Calculated properties

compound; space group; functional; volume [Å³ per atom]
Rb₂HgSiTe₄; I4̄2m, #121; r2SCAN+rVV10; 34.6
SrAg₂GeSe₂S₂; C2, #5; r²SCAN; 24.2
CoNi₄Pd₃; I4/mmm, #139; r²SCAN; 12.4
Mg6ScS8; Fm-3m; r²SCAN; 18.7
CaMn₂F₁₀; C2, #5; r2SCAN+U; 14.4
Ce₂PS; I4₁/amd, #141; r²SCAN; 25.4
K₂Zr(OH)₆; R3̄, #148; r²SCAN; 10.7
ZnGa₇Al₄; P1̄, #2; r²SCAN; 16.7